{"compound": "the gas-phase dissociative electron attachment e⁻ + MeCpH → C5H5 (SMILES [C]1=CC=CC1) + CH3⁻", "system": "parent molecule: 1-methylcyclopentadiene", "method": "CCSD(T)//ωB97X-D3(BJ)", "remark": "not checked against measurements", "0 K thermochemical threshold energy [eV]": 4.52}
{"compound": "gas-phase reaction e + WSCl4 → WSCl3 + Cl⁺ + 2e", "method": "ωB97M-V//ωB97X-D3(BJ)", "remark": "not checked against measurements", "0 K thermochemical threshold energy [eV]": 15.75}
{"compound": "dissociative electron attachment to gas-phase RuH2Cl yielding RuHCl⁻ + H", "method": "B2GP-PLYP-D3(BJ)//ωB97X-D3(BJ)", "remark": "not checked against measurements; a species has a lower, rearranged form", "0 K thermochemical threshold energy [eV]": 0.20}
{"compound": "gas-phase electron-impact dissociative ionization PdI + e⁻ → I⁺ + Pd + 2e⁻", "method": "PBE0-D3(BJ)//ωB97X-D3(BJ)", "remark": "not checked against measurements; includes a large, rough spin-orbit shift", "0 K thermochemical threshold energy [eV]": 12.56}
{"compound": "gas-phase dissociative ionization e⁻ + Mo(O)MeCl → Mo(O)Me⁺ + Cl + 2 e⁻", "method": "r2SCAN-D4//ωB97X-D3(BJ)", "remark": "not checked against measurements", "0 K thermochemical threshold energy [eV]": 12.28}
{"compound": "gas-phase dissociative ionization e⁻ + Mo(C4H6)(CO)4 → Mo(CO)4 + 1,3-C4H6⁺ + 2 e⁻", "system": "ligand: butadiene", "method": "ωB97M-V//ωB97X-D3(BJ)", "remark": "not checked against measurements", "0 K thermochemical threshold energy [eV]": 10.89}
{"compound": "gas-phase electron-impact dissociative ionization BCl2(OH) + e⁻ → OH⁺ + BCl2 + 2e⁻", "method": "ωB97M-V//ωB97X-D3(BJ)", "remark": "not checked against measurements", "0 K thermochemical threshold energy [eV]": 19.34}
{"compound": "the gas-phase dissociative electron attachment e⁻ + TaH2F3 → TaHF3⁻ + H", "method": "B2GP-PLYP-D3(BJ)//ωB97X-D3(BJ)", "remark": "not checked against measurements", "0 K thermochemical threshold energy [eV]": 1.56}